Computed values

Within r2SCAN+rVV10, Yb(O2)F2 (C2/m, no. 12) is found to have a F 2p electron count per atom (filled states) of 5.6 and a F 2p-band center vs. VBM (occupied states) of -4.90 eV.